Calculated properties

formula & space group & case & functional & ΔE_sub [eV] \\
\hline
ZrTiSn2S8 & P2/m & As substituting for S (next to 2 Sn and 1 Zr), 1 in 16 & r²SCAN+D3(BJ) & 2.35 \\